{"compound": "polar-face SiO2/4H-SiC structure with one C atom near the interface replaced by Si", "system": "interface 1: SiO2 on Si-face 4H-SiC(0001), depth in SiC: 6.4 Å, nearest neighbors of site: 4 Si", "method": "TASK", "remark": "one site in one model; one charge is only metastable; the same calculation in HSE06 missed its lab check", "trap energy ET − EV for the +2/+1 transition, with EV of 4H-SiC [eV]": -0.40}